Simulation summary

According to ωB97M(2)//PBE0-D3(BJ), the gas-phase reaction HfCl4(NH2Me) → HfCl4 + MeNH2 (remark: not checked against measurements) has a bond dissociation enthalpy (BDE) at 298 K of 111.1 kJ mol⁻¹.